At the DFT (r2SCAN) level, LiPt3Hg2H (P4/mmm) shows an E_form of -0.20 eV atom⁻¹.
At the DFT (r2SCAN) level, Mg5ScAl7Si5N18 (P1) shows an E_form of -1.49 eV atom⁻¹.
At the r2SCAN+rVV10 level, BaIn2Sb2 (R3m) shows an E_form of -0.64 eV atom⁻¹.
According to DFT (r2SCAN), Zr2RuPt (Fm-3m) has an E_form of -0.77 eV atom⁻¹.
At the DFT (PBEsol) level, MgIn2Te (I4/mmm) shows an E_form of -0.20 eV atom⁻¹.
At the r2SCAN+rVV10 level, Na5PS4Cl2 (Amm2) shows an E_form of -1.37 eV atom⁻¹.
At the optB86b-vdW level, TlF (Fm-3m) shows an E_form of -1.75 eV atom⁻¹. Experimentally, it has a formation enthalpy of -326 kJ/mol (NaCl type).
At the r2SCAN+rVV10 level, Sb2O3 (P42/nmc) shows an E_form of -1.40 eV atom⁻¹. When Sb2O3 (phase not stated) is measured, the formation enthalpy is -708.8 kJ/mol (298 K).
At the DFT (r2SCAN) level, RbCaBr3 (Pnma) shows an E_form of -2.22 eV atom⁻¹.
At the DFT (r2SCAN) level, LiMgVO4 (Cmcm) shows an E_form of -2.60 eV atom⁻¹.
At the DFT (r2SCAN) level, rhombohedral NaAsF6 shows an E_form of -2.56 eV atom⁻¹.
According to r2SCAN+rVV10, AgZrTe5 (Cmcm) has an E_form of -0.44 eV atom⁻¹.
According to DFT (r2SCAN), Li3Pt2Bi2 (I-42d) has an E_form of -0.56 eV atom⁻¹.
At the DFT (r2SCAN) level, Ba3Te2O9 (P6_3/mmc) shows an E_form of -2.16 eV atom⁻¹.
At the r2SCAN+rVV10 level, Ge(NH2)2 (Pbcn) shows an E_form of -0.25 eV atom⁻¹.
According to vdW-DF-cx, AgBr (P-3m1) has an E_form of -0.23 eV atom⁻¹. Measurements on AgBr (bromargyrite, Fm-3m) find a formation enthalpy of -100.4 kJ/mol (298 K).
According to r2SCAN+rVV10, Nb2CN (R-3m) has an E_form of -0.98 eV atom⁻¹.
At the DFT (r2SCAN) level, CaPb3S4 (R-3m) shows an E_form of -1.10 eV atom⁻¹.
According to r2SCAN+rVV10, Li4Mg2ON2 (R3m) has an E_form of -1.08 eV atom⁻¹.
At the DFT (r2SCAN) level, Ba4AlSi3 (Pmc2_1) shows an E_form of -0.45 eV atom⁻¹.
At the r2SCAN+D4 level, HgNbO3 (P-1) shows an E_form of -2.15 eV atom⁻¹.
At the hybrid DFT (HSE06) level, thortveitite-type In2Si2O7 shows an E_form of -2.35 eV atom⁻¹.
According to DFT (r2SCAN), Ca3TlO (Pm-3m) has an E_form of -1.55 eV atom⁻¹.
According to DFT (PBEsol), RhIrBiSb (P3m1) has an E_form of -0.15 eV atom⁻¹.
According to r2SCAN+rVV10, Hg2SnBr6 (P-1) has an E_form of -0.59 eV atom⁻¹.
According to r2SCAN+rVV10, KNaSe (P4/nmm) has an E_form of -1.31 eV atom⁻¹.
According to r2SCAN+rVV10, SbS2 (C2/m) has an E_form of -0.20 eV atom⁻¹.
According to r2SCAN+rVV10, β′-MoO3 has an E_form of -2.09 eV atom⁻¹. In experiments on MoO3 (Pnma), the formation enthalpy is -753.6 kJ/mol, or -1.953 eV/atom.
At the DFT (LDA) level, YP2O6F (C2) shows an E_form of -3.01 eV atom⁻¹.
According to DFT (r2SCAN), CaLaH5 (R-3m) has an E_form of -0.65 eV atom⁻¹.
According to DFT (r2SCAN), Al8Zr2N9 (P3m1) has an E_form of -1.55 eV atom⁻¹.
At the DFT (r2SCAN) level, SrSmO(BO3) (P-6m2) shows an E_form of -3.25 eV atom⁻¹.